DFT results

r2SCAN on HSE06 geometries run on diamond cubic silicon, substitutional Mn dopant (Mn_{Si}), charge +1, spin 1, about Td symmetry, nucleus: Si with 3 Si at 2.35 Å and 1 Mn at 2.49 Å, 2.49 Å from the atom with the most spin, mean of 4 alike (remark: may be spin-contaminated) finished: ∫(ρ↑ − ρ↓) dV over the atom's Voronoi cell = -0.199 electrons
HSE run on 4H-silicon carbide (P63mc), Cr substitutional on Si (Cr_{Si}), 4H polytype, charge -1, spin 3/2, on the quasi-cubic site of Si, about Cs symmetry, nucleus: Si with 4 C at 1.86 to 1.90 Å, 3.05 Å from the atom with the most spin, mean of 2 alike finished: ∫(ρ↑ − ρ↓) dV over the atom's Voronoi cell = 0.005 electrons, s contribution to the site's PAW-sphere spin magnetisation = 0.003 electrons, local p-channel spin population (PAW-sphere projection) = 0.004 electrons, Nd↑ − Nd↓ in the atom's PAW sphere = -0.001 electrons
HSE run on α-quartz SiO2 (P3221), B on Si's site, charge +1, spin 1, about C2 symmetry, nucleus: Si with 4 O at 1.60 to 1.66 Å, 3.55 Å from the atom with the most spin, mean of 2 alike (remark: a lower, rearranged state exists; HSE06, which gave the structure, may spread the hole too far) finished: ∫(ρ↑ − ρ↓) dV over the atom's Voronoi cell = 0.000 electrons, local p-channel spin population (PAW-sphere projection) = -0.002 electrons, Nd↑ − Nd↓ in the atom's PAW sphere = 0.002 electrons
DD-PBE0 on HSE06 geometries run on Si2N2O (Cmc21), Al on Si's site next to a vacancy of N, charge +1, spin 1/2, about C1 symmetry, nucleus: Si with 1 O at 1.62 Å and 3 N at 1.71 to 1.75 Å, 2.89 Å from the atom with the most spin (remark: this charge is never the stable one; not fully relaxed) finished: ∫(ρ↑ − ρ↓) dV over the atom's Voronoi cell = 0.006 electrons
DD-PBE0 on HSE06 geometries run on monoclinic HfO2 (P21/c), S on O's site, charge +1, spin 1/2, on the O site with 3 Hf at a mean 2.08 Å, about C1 symmetry, nucleus: Hf with 6 O at 2.05 to 2.25 Å and 1 S at 2.43 Å, 2.43 Å from the atom with the most spin (remark: this charge is never the stable one) finished: ∫(ρ↑ − ρ↓) dV over the atom's Voronoi cell = 0.012 electrons
HSE run on hafnon (hafnium silicate), Hf vacancy (V_{Hf}), charge -1, spin 1/2, about C1 symmetry, nucleus: Si with 4 O at 1.63 Å, 3.45 Å from the atom with the most spin (remark: this charge is never the stable one) finished: ∫(ρ↑ − ρ↓) dV over the atom's Voronoi cell = 0.000 electrons
r2SCAN on HSE06 geometries run on β-silicon nitride (P63/m), Ta substitutional on Si (Ta_{Si}), charge 0, spin 1/2, about Cs symmetry, nucleus: Si with 4 N at 1.73 to 1.74 Å, 4.59 Å from the atom with the most spin finished: ∫(ρ↑ − ρ↓) dV over the atom's Voronoi cell = 0.008 electrons
HSE run on zinc-blende SiGe (F-43m), vacancy–P defect pair (V_{Si}–P_{Ge}), an ordered alloy, charge 0, spin 1/2, about Cs symmetry, nucleus: Ge with 3 Si at 2.41 to 2.50 Å, 3.64 Å from the atom with the most spin, mean of 2 alike finished: ∫(ρ↑ − ρ↓) dV over the atom's Voronoi cell = 0.034 electrons, s contribution to the site's PAW-sphere spin magnetisation = 0.007 electrons, local p-channel spin population (PAW-sphere projection) = 0.010 electrons, Nd↑ − Nd↓ in the atom's PAW sphere = 0.002 electrons
r2SCAN on HSE06 geometries run on cubic diamond (carbon), substitutional Cu dopant (Cu_{C}), charge 0, spin 3/2, about Td symmetry, nucleus: C with 3 C at 1.50 Å and 1 Cu at 1.79 Å, 1.79 Å from the atom with the most spin, mean of 4 alike finished: ∫(ρ↑ − ρ↓) dV over the atom's Voronoi cell = 0.365 electrons
DD-PBE0 on HSE06 geometries run on rutile tin dioxide, Ti substitutional on Sn (Ti_{Sn}), charge +1, spin 1/2, about C2v symmetry, nucleus: Sn with 6 O at 2.02 to 2.20 Å, 2.2 Å from the atom with the most spin, mean of 2 alike finished: ∫(ρ↑ − ρ↓) dV over the atom's Voronoi cell = -0.006 electrons
HSE run on HZO (Pc), Ti substitutional on Hf (Ti_{Hf}), polar orthorhombic phase, Hf and Zr in alternate (001) planes, charge -1, spin 1/2, about C1 symmetry, nucleus: Zr with 7 O at 2.05 to 2.25 Å, 3.42 Å from the atom with the most spin finished: ∫(ρ↑ − ρ↓) dV over the atom's Voronoi cell = 0.002 electrons, s contribution to the site's PAW-sphere spin magnetisation = 0.001 electrons, Nd↑ − Nd↓ in the atom's PAW sphere = 0.001 electrons